Compound & Symmetry & Case & Method & Density of states within about 0.4 eV of the Fermi level [states/eV per atom] & Spin polarisation near the Fermi level [%] & Net spin moment of the cell [μB] & Largest spin moment on one atom [μB] \\
\hline
CaMg$_{2}$Co$_{9}$ & C2/m, no. 12 & silver substitutional on magnesium, sublattice concentration 1/6 & PBEsol & 1.188 & -66.67 & 40.69 & 1.706 \\